DFT results

Formula, Space group, Method, Result
AgNi3La2Ge4, "P-4m2, tetragonal", r²SCAN, interband ε2 (0.5 eV) 49; interband ε2 (0.75 eV) 38; interband ε2 (1 eV) 29; interband ε2 (1.25 eV) 20; interband ε2 (1.5 eV) 16; interband ε2 (2 eV) 13
Cu2Ni5Sb, "I4/mmm, tetragonal", r²SCAN, interband ε2 (0.5 eV) 72; interband ε2 (0.75 eV) 69; interband ε2 (1 eV) 47; interband ε2 (1.25 eV) 39; interband ε2 (1.5 eV) 31; interband ε2 (2 eV) 19
BaPd3Si2, C2/m, r²SCAN, interband ε2 (0.5 eV) 82; interband ε2 (0.75 eV) 57; interband ε2 (1 eV) 39; interband ε2 (1.25 eV) 29; interband ε2 (1.5 eV) 21; interband ε2 (2 eV) 11
Sc4SiC2S, "P-6m2, hexagonal", r²SCAN, interband ε2 (3 eV) 9.5; interband ε2 (5 eV) 8.1
Fe3Ti, "Fm-3m, cubic", r²SCAN, interband ε2 (0.5 eV) 59; interband ε2 (0.75 eV) 48; interband ε2 (1 eV) 27; interband ε2 (1.25 eV) 20; interband ε2 (1.5 eV) 22; interband ε2 (2 eV) 22
Ta5Nb6Mo, Cmmm, r²SCAN, interband ε2 (3 eV) 19; interband ε2 (5 eV) 22
Ga3AuSc4, "P4/mmm, tetragonal", r²SCAN, interband ε2 (0.5 eV) 35; interband ε2 (0.75 eV) 47; interband ε2 (1 eV) 38; interband ε2 (1.25 eV) 40; interband ε2 (1.5 eV) 31; interband ε2 (2 eV) 21
Pd2Ni6LaCaB2, "P6/mmm, hexagonal", r²SCAN, interband ε2 (0.5 eV) 95; interband ε2 (0.75 eV) 53; interband ε2 (1 eV) 36; interband ε2 (1.25 eV) 24; interband ε2 (1.5 eV) 18; interband ε2 (2 eV) 21
SnRh5Sc2B2, "P4/mbm, tetragonal", r²SCAN, interband ε2 (3 eV) 14; interband ε2 (5 eV) 12
InAu6Y2, "P-3m1, trigonal", r²SCAN, interband ε2 (3 eV) 6.3; interband ε2 (5 eV) 7.6
Ga12PtLa4, "Im-3m, cubic", r²SCAN, interband ε2 (0.5 eV) 96; interband ε2 (0.75 eV) 61; interband ε2 (1 eV) 38; interband ε2 (1.25 eV) 46; interband ε2 (1.5 eV) 39; interband ε2 (2 eV) 32
Sn, P63/mmc, r²SCAN, interband ε2 (0.5 eV) 104; interband ε2 (0.75 eV) 89; interband ε2 (1 eV) 83; interband ε2 (1.25 eV) 60; interband ε2 (1.5 eV) 36; interband ε2 (2 eV) 24